Computed values

Formula  Case  Functional  Remark  Result
V_O near the a-Al2O3/1L-WSe2 interface  5.8 Å from interface 1 in a-Al2O3, coordinated by 4 Al  r²SCAN+rVV10  one site in one model; one charge is only metastable; the glass itself may hold the carrier; an unsure charge correction; a lower structure may be missing; the same calculation in HSE06 missed its lab check  transition level above valence band of monolayer WSe2 (+2/+1) 2.35 eV; transition level above valence band of monolayer WSe2 (+2/0) 1.75 eV
interstitial H atom close to the interface of amorphous HfO2 with single-layer WSe2  distance to interface 1 = 5.3 Å, in a-HfO2, CN(O) = 1 at q = +1, CN(Hf) = 3 at q = -1  HSE06+D3(BJ)  one site in one model; one charge is only metastable; its depth differs with its charge; this method missed its lab check  transition level above valence band of monolayer WSe2 (+1/0) 3.27 eV; transition level below conduction band of monolayer WSe2 (+1/0) -1.52 eV; transition level above valence band of amorphous HfO2 (+1/0) 5.61 eV; transition level below conduction band of amorphous HfO2 (+1/0) -0.06 eV